Formula & Symmetry & System & Method & Remark & Result \\
\hline
zinc-blende gallium arsenide & F-43m & P-for-Ga substitution, net spin 0 μB at charge +2 and 1 μB at charge +1 & HSE06 + one-dimensional multiphonon theory & other routes probably dominate; depends on where the coupling is taken; such values missed their lab check badly, and real capture can be far faster & direct multiphonon capture cross-section at 300 K (hole capture at charge +1) 9.8e-22 cm²; direct multiphonon capture cross-section at 150 K (hole capture at charge +1) 3e-24 cm²; direct multiphonon capture cross-section at 450 K (hole capture at charge +1) 2.5e-20 cm²; direct multiphonon capture coefficient at 300 K (hole capture at charge +1) 1.5e-14 cm³/s; activation energy of the capture cross-section near 300 K (hole capture at charge +1) 0.22 eV \\
monoclinic zirconium dioxide & P2$_1$/c & Ge-for-Zr substitution, net spin 0 μB at charge 0 and 1 μB at charge -1 & HSE06 + one-dimensional multiphonon theory & one charge is never the lowest (negative U); from an extrapolated curve; near or past the s-wave limit, so it only shows fast capture; such values missed their lab check badly, and real capture can be far faster & direct multiphonon capture cross-section at 300 K (electron capture at charge 0) 1.1e-14 cm²; direct multiphonon capture cross-section at 150 K (electron capture at charge 0) 1.2e-14 cm²; direct multiphonon capture cross-section at 450 K (electron capture at charge 0) 1e-14 cm²; direct multiphonon capture coefficient at 300 K (electron capture at charge 0) 7.1e-08 cm³/s; activation energy of the capture cross-section near 300 K (electron capture at charge 0) 0.00 eV \\
4H-silicon carbide & - & C-site vacancy complexed with a Cl-for-C substitution, on the hexagonal site of C and the hexagonal site of C, net spin 1 μB at charge 0 and 0 μB at charge -1 & r²SCAN + one-dimensional multiphonon theory with HSE06 coupling & from an extrapolated curve; other routes probably dominate; such values missed their lab check badly, and real capture can be far faster & direct multiphonon capture cross-section at 300 K (hole capture at charge -1) 5e-24 cm² \\
monoclinic hafnia & - & Ir interstitial, net spin 0 μB at charge +3 and 1 μB at charge +2 & HSE06 + one-dimensional multiphonon theory & a lower electronic state was found; the host also self-traps holes; the repulsion is overstated; such values missed their lab check badly, and real capture can be far faster & direct multiphonon capture cross-section at 300 K (hole capture at charge +2) 3e-19 cm²; direct multiphonon capture cross-section at 150 K (hole capture at charge +2) 8.9e-21 cm²; direct multiphonon capture cross-section at 450 K (hole capture at charge +2) 1.5e-18 cm²; direct multiphonon capture coefficient at 300 K (hole capture at charge +2) 2e-12 cm³/s; activation energy of the capture cross-section near 300 K (hole capture at charge +2) 0.11 eV \\
bixbyite indium(III) oxide & Ia-3 & Ni-for-In substitution, on the In site with 6 O neighbours at a mean 2.18 Å, net spin 0 μB at charge +1 and 1 μB at charge 0 & HSE06 + one-dimensional multiphonon theory & a lower electronic state was found; from an extrapolated curve; other routes probably dominate; depends on where the coupling is taken; such values missed their lab check badly, and real capture can be far faster & direct multiphonon capture cross-section at 300 K (electron capture at charge +1) 2.4e-15 cm²; direct multiphonon capture cross-section at 150 K (electron capture at charge +1) 3.3e-15 cm²; direct multiphonon capture cross-section at 450 K (electron capture at charge +1) 2.1e-15 cm²; direct multiphonon capture coefficient at 300 K (electron capture at charge +1) 5.9e-08 cm³/s; activation energy of the capture cross-section near 300 K (electron capture at charge +1) -0.01 eV \\
diamond cubic Si & Fd-3m & interstitial Ir, net spin 0 μB at charge +1 and 1 μB at charge 0 & DD-r²SCAN + one-dimensional multiphonon theory with HSE06 coupling & the spin is unsure; from an extrapolated curve; such values missed their lab check badly, and real capture can be far faster & direct multiphonon capture cross-section at 300 K (hole capture at charge 0) 7.6e-15 cm² \\
A-type lanthana & - & Mn-for-La substitution, net spin 2 μB at charge +2 and 3 μB at charge +1 & r²SCAN + one-dimensional multiphonon theory with HSE06 coupling & one charge is never the lowest (negative U); from an extrapolated curve; other routes probably dominate; such values missed their lab check badly, and real capture can be far faster & direct multiphonon capture cross-section at 300 K (electron capture at charge +2) 5.6e-21 cm² \\
alpha-quartz SiO2 & P3221 & Al on Si's site, net spin 2 μB at charge +1 and 1 μB at charge 0 & HSE06 + one-dimensional multiphonon theory & the carrier changes its orbital on the way; from an extrapolated curve; such values missed their lab check badly, and real capture can be far faster & direct multiphonon capture cross-section at 300 K (hole capture at charge 0) 1.3e-16 cm²; direct multiphonon capture cross-section at 150 K (hole capture at charge 0) 2.9e-17 cm²; direct multiphonon capture cross-section at 450 K (hole capture at charge 0) 2.9e-16 cm²; direct multiphonon capture coefficient at 300 K (hole capture at charge 0) 7.3e-10 cm³/s; activation energy of the capture cross-section near 300 K (hole capture at charge 0) 0.06 eV \\
wurtzite GaN & P63mc & interstitial O, net spin 1 μB at charge -1 and 0 μB at charge -2, in a metastable form at charge -2 & r²SCAN + one-dimensional multiphonon theory with HSE06 coupling & one charge is never the lowest (negative U); depends on where the coupling is taken; such values missed their lab check badly, and real capture can be far faster & direct multiphonon capture cross-section at 300 K (electron capture at charge -1) 4.5e-21 cm² \\
α-Al2O3 & R-3c & interstitial Ir, net spin 1 μB at charge 0 and 0 μB at charge -1, in a metastable form at charge 0 & HISS + one-dimensional multiphonon theory with HSE06 coupling & one charge is never the lowest (negative U); such values missed their lab check badly, and real capture can be far faster & direct multiphonon capture cross-section at 300 K (electron capture at charge 0) 9.3e-22 cm² \\
monoclinic IGZO & P2/m & O-site vacancy complexed with a Ga antisite on the Zn site, with its cations ordered, on the O site with 3 In + 1 Zn neighbours at a mean 2.12 Å, net spin 0 μB at charge +3 and 1 μB at charge +2 & HSE06 + one-dimensional multiphonon theory & one charge is never the lowest (negative U); the pair isn't bound at some charges; from an extrapolated curve; near or past the s-wave limit, so it only shows fast capture; such values missed their lab check badly, and real capture can be far faster & direct multiphonon capture cross-section at 300 K (electron capture at charge +3) 1e-11 cm²; direct multiphonon capture cross-section at 150 K (electron capture at charge +3) 2.3e-11 cm²; direct multiphonon capture cross-section at 450 K (electron capture at charge +3) 6.3e-12 cm²; direct multiphonon capture coefficient at 300 K (electron capture at charge +3) 0.00024 cm³/s; activation energy of the capture cross-section near 300 K (electron capture at charge +3) -0.03 eV \\
zinc-blende SiGe & - & Co interstitial, an ordered alloy, net spin 2 μB at charge +1 and 3 μB at charge 0 & r²SCAN + one-dimensional multiphonon theory with HSE06 coupling & other routes probably dominate; such values missed their lab check badly, and real capture can be far faster & direct multiphonon capture cross-section at 300 K (electron capture at charge +1) 6.6e-15 cm² \\
rutile TiO2 & P42/mnm & Ag on Ti's site, net spin 0 μB at charge -1 and 1 μB at charge -2, in a metastable form at charge -2 & HISS + one-dimensional multiphonon theory with HSE06 coupling & the spin is unsure; a lower electronic state was found; depends on the cell's size; the host also self-traps holes; other routes probably dominate; such values missed their lab check badly, and real capture can be far faster & direct multiphonon capture cross-section at 300 K (hole capture at charge -2) 1.1e-17 cm² \\
beta-silicon nitride & P6$_3$/m & H interstitial, net spin 1 μB at charge 0 and 0 μB at charge -1, in a metastable form at charge 0 & r²SCAN + one-dimensional multiphonon theory with HSE06 coupling & one charge is never the lowest (negative U); from an extrapolated curve; near or past the s-wave limit, so it only shows fast capture; such values missed their lab check badly, and real capture can be far faster & direct multiphonon capture cross-section at 300 K (hole capture at charge -1) 4.7e-13 cm² \\
diamond (carbon) & - & substitutional Hf atom, net spin 1 μB at charge +1 and 0 μB at charge 0 & HISS + one-dimensional multiphonon theory with HSE06 coupling & from an extrapolated curve; such values missed their lab check badly, and real capture can be far faster & direct multiphonon capture cross-section at 300 K (hole capture at charge 0) 3.5e-16 cm² \\
β-gallium(III) oxide & - & Te-for-O substitution, on the O site with 3 Ga neighbours at a mean 1.91 Å, net spin 1 μB at charge +1 and 0 μB at charge 0 & DD-r²SCAN + one-dimensional multiphonon theory with HSE06 coupling & one charge is never the lowest (negative U); other routes probably dominate; depends on where the coupling is taken; such values missed their lab check badly, and real capture can be far faster & direct multiphonon capture cross-section at 300 K (electron capture at charge +1) 2.1e-21 cm² \\